First-principles data

ZrTi7Se8 [Cm] by PBEsol (remark: doubtful: the cells may differ in a second way, such as a distortion that only some of them made, so their differences needn't come from the stated change) -> enthalpy of mixing ΔH_mix from the Pnma end members TiSe and ZrSe 15.58 meV atom⁻¹